Compound & Symmetry & System & Functional & Result \\
\hline
Be16Zn16Te31S & Imm2 & - & HSEsol & calculated band gap with spin-orbit coupling 2.13 eV; density 5.48 g/cm³; energy above competing phases 34 meV/atom \\
InSi2Bi & I-42d & - & r2SCAN+rVV10 & density 5.49 g/cm³; energy above competing phases 365 meV/atom; cohesive energy 3.36 eV/atom; states at Fermi level 0.02 per eV per atom \\
TiNbB3 & Cmcm & (170) surface & r²SCAN & work function 4.60 eV \\
rocksalt lanthanum bismuthide & - & ISPIN = 1 & r²SCAN & volume 37.0 Å³/atom \\
CaZn2 & Imma & - & r2SCAN+rVV10 & calculated band gap 0.00 eV \\
ZnSrOSe & P63mc & - & r2SCAN+rVV10 & flatness of the equilibrium shape 1; mean surface energy of the equilibrium shape 0.77 J/m² \\
barium iodate (Ba(IO3)2) & C2/c & - & HSE & calculated band gap 5.10 eV \\
Ba3CdCr4P8O32 & P1 & - & r2SCAN+U & formation energy -2.55 eV/atom \\
TiGeTe4 & Cmc21 & - & r2SCAN+D4 & exfoliation energy 18.8 meV/Å² \\
Y11WF36 & P1 & - & r²SCAN & volume 11.5 Å³/atom \\
Y2(CN2)3 & C2/m & - & r²SCAN & density 3.53 g/cm³; energy above competing phases -216 meV/atom; cohesive energy 6.37 eV/atom \\
WCs2F7 & C2/c & - & r2SCAN+U & volume 18.7 Å³/atom \\